Calculated properties

Within HISS, an O vacancy with added 2 H near the interface of monoclinic HfO2(001) on amorphous SiO2 (5.9 Å into the monoclinic HfO2 from interface 1) (remark: one site in one model; its depth differs with its charge; the same calculation in HSE06 missed its lab check) is found to have an E_t − E_V (+2/0, m-HfO₂) of 4.78 eV and an E_t − E_V (0/-2, m-HfO₂) of 6.00 eV.